When a neutral vacancy on the Co sublattice (V_Co) (next to 6 Te) in cobalt telluride Co3Te4 [No. 166] (calculated in a cell of 28 atoms) is calculated with r²SCAN+rVV10, the electronic density of states near the Fermi level (within about 0.4 eV) is 0.658 states/eV per atom, the spin polarization near EF is -22.00 %, the net μ_spin per cell is 9.991 μB and the largest local spin magnetic moment μ_spin is 1.474 μB.

We ran DFT (r2SCAN) on Fe3PtPd2 intermetallic [No. 47] and found that its electronic density of states near the Fermi level (within about 0.4 eV) is 0.636 states/eV per atom, its spin polarization near EF is -60.15 % and its largest local spin magnetic moment μ_spin is 3.303 μB.

We ran DFT (PBEsol) on ZrCoNiZn intermetallic [No. 216] and found that its electronic density of states near the Fermi level (within about 0.4 eV) is 0.742 states/eV per atom.

We ran WC on LaCo2BP [I4mm] and found that its electronic density of states near the Fermi level (within about 0.4 eV) is 0.634 states/eV per atom.

When Nb substituting for Zr (13-fold site) in Zr6ZnN [P-1] (1 in 18) is calculated with DFT (r2SCAN), the electronic density of states near the Fermi level (within about 0.4 eV) is 0.776 states/eV per atom.

We ran r²SCAN+D3(BJ)-ATM+SOC on Ga substituting for Al (Ga_Al) in Zr6InAl intermetallic [No. 200] (substituted fraction x = 1/4) and found that its electronic density of states near the Fermi level (within about 0.4 eV) is 1.046 states/eV per atom.

When a neutral Sn vacancy (site 2 of 2) in La8Sn5Te [I-4] (28-atom cell) is calculated with hybrid DFT (HSE06), the electronic density of states near the Fermi level (within about 0.4 eV) is 0.792 states/eV per atom.

We ran DFT (PBEsol) on Ru substituting for Ta (Ru_Ta) in alpha-tantalum hemicarbide [No. 164] (substituted fraction x = 1/18) and found that its electronic density of states near the Fermi level (within about 0.4 eV) is 0.346 states/eV per atom.

When Nb14WRh intermetallic [No. 65] is calculated with r²SCAN+SOC, the electronic density of states near the Fermi level (within about 0.4 eV) is 1.039 states/eV per atom.

When the hafnium zirconium phosphide HfZr3P4 [No. 221] is calculated with r²SCAN+SOC, the electronic density of states near the Fermi level (within about 0.4 eV) is 0.440 states/eV per atom.

When Ge substituting for Sn (Ge_Sn) in Mg3RuPd2Sn3 intermetallic [No. 189] (substituted fraction x = 1/9) is calculated with hybrid DFT (HSE06), the electronic density of states near the Fermi level (within about 0.4 eV) is 0.331 states/eV per atom.

When a neutral vacancy on the Hf sublattice (V_Hf) (14-fold site) in Hf6RuGa2 intermetallic [No. 189] (calculated in a cell of 27 atoms) is calculated with mBEEF, the electronic density of states near the Fermi level (within about 0.4 eV) is 0.921 states/eV per atom.